clean anatase TiO₂(101), surface Ti atom (bonded to 5 O, and to N of the adsorbate; 0.7 Å below the adsorbate-free surface's top heavy atom) beside the adsorbed product of the step Hf(NMe2)3* → Hf(NMe2)2* + NMe2* (earlier: Hf(NMe2)4 dissociates at its bond to NMe2), adsorbate coverage of 0.86 per nm² by r2SCAN+rVV10 (remark: the product may have lower forms) → shortest bond length Ti-O 1.91 Å, longest bond length Ti-O 2.09 Å, bond length Ti-N (to the adsorbate) 2.18 Å